DFT results

[r²SCAN] a-InGaZnO4 (low density, 5.24 g/cc), O atom (bonded to 2 In and 1 Zn; to 2 In, 1 Ga and 1 Zn without the defect; 3.63 Å from the defect) at an O vacancy holding one H (charge -1; as H on metal; the missing O was bonded to 2 Ga and 1 Zn; nearest metals Zn at 1.5 Å, Ga at 1.7 Å, Ga at 2.1 Å, In at 3.3 Å and In at 3.8 Å) (remark: such values missed their lab check; a learned potential made the glass; metals trap two of the electrons, and in HSE06 such forms are almost never as stable as charge +1): ¹⁷O quadrupole coupling constant (C_Q) = 3.28 MHz, asymmetry parameter η of the electric field gradient tensor = 0.78